First-principles data

Ir(EtCp)(cod) adsorbed on Ir(211) precovered with 1.1 (EtCp) per nm², 1.82 nm² cell, cod: 1,5-cyclooctadiene / r²SCAN+rVV10//rev-vdW-DF2 (remark: the same calculation in rev-vdW-DF2 missed its lab check on clean surfaces; the layer rearranges into a higher form than its reference, and a lower one may exist; an adsorbate's ring lies on the surface, and has nearly left its metal; the search may have missed a lower arrangement of the layer) / adsorption energy E_ads (negative = bound): -4.45 eV / change in adsorption energy relative to the clean surface (positive = weaker binding): 0.70 eV
vacant O site near the amorphous Al2O3/monolayer MoS2 interface, at a depth of 2.1 Å in amorphous Al2O3 from interface 1, 3-fold coordinated by Al / r²SCAN+rVV10 (remark: one site in one model; a metastable level in HSE06; not converged with the cell's size; the same calculation in HSE06 missed its lab check) / trap energy above the valence band of 1L MoS2, +1/0 transition: 1.42 eV
amorphous In-Zn-O with In:Zn = 1:2, Zn atom (bonded to 4 O at 1.94 to 2.02 Å), sample 3, generated by quenching, no defect introduced / r²SCAN with semicore states (remark: such values missed their lab check; a learned potential made the glass) / ⁶⁷Zn C_Q: 16.9 MHz
hydroxylated α-cristobalite SiO2(101) (single silanols, 4.9 OH/nm²), O atom (in C8H23OSb2Si2; bonded to C and Sb; accepting an H bond from O) of the adsorbed product of the step O-Sb(OEt)2* + Sb(SiMe3)3 → O-Sb(OEt)(Sb(SiMe3)2)* + SiMe3(OEt) (earlier: Sb(OEt)3 binds at O-H and loses OEt as EtOH), θ = 0.61 nm⁻² / r²SCAN ΔSCF on r²SCAN+rVV10 geometries (remark: its lab check passed, but had no case like this; the product may have lower forms; less sure, as electrons probably drifted into a level that the hole pulls down) / O 1s binding energy (referenced to the vacuum level of the adsorbate-free surface, calibrated to one measured line): 537.10 eV / O 1s chemical shift referenced to the substrate's own O 1s line: -0.87 eV / final-state relaxation term in BE(O 1s) − BE(substrate O 1s): -1.02 eV
the reaction SiH* → H* + Si* on Si-terminated Mo3Si(110) precovered with 8.9 C per nm², 1.35 nm² cell / optB88-vdW//rev-vdW-DF2 (remark: not checked against measurements; the surface itself rearranges; the layer rearranges into a higher form than its reference, and a lower one may exist; an adsorbed atom has sunk below the surface; an adsorbed state may be short-lived; may include a further rebuilding of the surface) / ΔE of reaction with adsorbates at infinite separation: -0.24 eV
ordered Hf0.5Zr0.5O2 (Pc), La substitutional on Zr paired with a C substitutional on O (La_Zr–C_O), polar orthorhombic phase, Hf and Zr in alternate (001) planes, charge 0, spin 1/2, on the O site with 1 Hf and 2 Zr at a mean 2.11 Å, about C1 symmetry, nucleus: O with 2 Hf at 2.15 to 2.18 Å and 2 Zr at 2.15 to 2.36 Å, 2.55 Å from the atom with the most spin / PBEsol on HSE06 geometries (remark: the sign means little, as η is near 1) / ¹⁷O quadrupole coupling constant: -1.21 MHz
CuAl2 (I4/mcm), free-standing 0.8 nm thick (100) film, 8 atomic layers, both faces Al-terminated and cut 1.09 Å above the next Al layer, with 3.5 O atoms/nm² adsorbed in an ordered layer on the top face / DFT-r2SCAN (remark: partly reconstructed from the ideal cut) / relaxed interlayer distance between layers 1 and 2 from the top: 0.305 Å / relaxed interlayer distance between layers 2 and 3 from the top: 1.685 Å / relaxed interlayer distance between layers 3 and 4 from the top: 0.653 Å
amorphous In-Ga-O with In:Ga = 1:1, Ga atom (bonded to 4 O; 3.97 Å from the defect) at interstitial H (charge -1; as H on metal; nearest metals Ga at 1.5 Å, In at 2.0 Å, In at 2.8 Å, Ga at 3.1 Å and In at 3.5 Å) / DFT-r2SCAN (remark: such values missed their lab check; a learned potential made the glass; usually not the lowest form at this charge) / C_Q(⁷¹Ga): 25.7 MHz / EFG asymmetry parameter η: 0.31
InMe3 adsorbed on bare Ge(111), with adatoms and rest atoms (2×2), coverage 0.60 per nm², reacted: split into InC2H6 (on Ge) and CH3 (on Ge), 1 In-C bond opened / r²SCAN+rVV10 (remark: this method missed its lab check; other products may be lower) / reactive adsorption energy from the gas (negative if exothermic): -2.14 eV
clean AlN(10-10), ordered monolayer of the carboxylic acid C7H5F9O2 (R-COOH → RCOO* + H*, R = 1H,1H,2H,2H-perfluorohexyl, H* on a surface anion), 2.59 molecules/nm², 2 per cell / BEEF-vdW on rev-vdW-DF2 geometries (remark: not checked against measurements) / ΔE_rxn per molecule (vs uncoated surface + gas, negative if favourable): -4.80 eV
reaction Rh(hfac)(CO)2* → Rh(CO)2* + hfac* on Rh(211) precovered with 5.6 O per nm², 1.78 nm² cell, hfac: hexafluoroacetylacetonate / harmonic transition-state theory on RPBE//rev-vdW-DF2 (remark: may be too fast, as any rise to the separated fragments isn't counted; DFT didn't follow the whole path; the reactant is unbound in this method, so this means little) / log10 of the forward rate coefficient in s⁻¹ at 200 °C: 1.5 / log10 of the forward rate coefficient in s⁻¹ at 300 °C: 3.5 / log10 of the forward rate coefficient in s⁻¹ at 400 °C: 5.0
Ni3Sn4 (C2/m), Ni3Sn4-type structure, b < c < a setting, β = 105°, uniaxial tension along [001], all other stress components relaxed / DFT-r2SCAN / minimum Ni–Sn distance at maximum stress among atoms that are neighbors in the unstrained crystal: 2.55 Å / length of the longest original Ni–Sn bond at the stress maximum: 3.07 Å / shortest interatomic distance d(Sn–Sn) at the highest stress for pairs that were neighbours before straining: 3.1 Å / max. Sn-Sn interatomic distance at max. stress (zero-strain neighbor list): 3.10 Å / shortest interatomic distance d(Ni–Ni) at the highest stress for pairs that were neighbours before straining: 2.7 Å / max. Ni-Ni interatomic distance at max. stress (zero-strain neighbor list): 2.80 Å
gaseous Cu(C2H4), name: (ethylene)copper / G0W0@ωB97X-D3(BJ)//ωB97X-D3(BJ) (remark: not checked against measurements) / ionisation energy of occupied level 1, counted from the highest, degenerate levels grouped: 6.1 eV / ionisation energy of occupied level 2, counted from the highest, degenerate levels grouped: 8.8 eV / ionisation energy of occupied level 3, counted from the highest, degenerate levels grouped: 9.1 eV / ionisation energy of occupied level 4, counted from the highest, degenerate levels grouped: 9.2 eV / ionisation energy of occupied level 5, counted from the highest, degenerate levels grouped: 11.7 eV / ionisation energy of occupied level 6, counted from the highest, degenerate levels grouped: 12.0 eV
binding of the C5HF6O2⁻ anion to [Cu(H2O)6]²⁺ yielding [Cu(C5HF6O2)(H2O)4]⁺ + 2 H2O in water, ligand, in any protonation state: hexafluoroacetylacetonate / r²SCAN-D4/SMD//B3LYP-D4 with no outer waters (remark: the same calculation in ωB97M-V/SMD missed its lab check; the method's mean absolute error on like measurements is 10.1 log units) / log10 of the complex formation constant at 25 °C: 10.2
CH2C(O)CHC(CH2)O* + O* → CH2C(O)CHC(CH)O* + OH* on Pt(111) / optB88-vdW//rev-vdW-DF2 (remark: not checked against measurements) / ΔE of reaction with adsorbates at infinite separation: 0.20 eV
ZnSe:Al (F-43m, N_Al = 3.4×10²⁰ cm⁻³, 1.56% of Zn sites), r2SCAN cell size and shape kept as before doping, periodically spaced neutral dopants, local point group -43m / DFT-r2SCAN (remark: not checked against measurements) / average Al nearest-neighbor distance: 2.417 Å / displacement of the Al atom from its ideal lattice site: 0.00 Å / mean bond distance between the atom to be replaced and its first neighbours in the perfect host crystal: 2.454 Å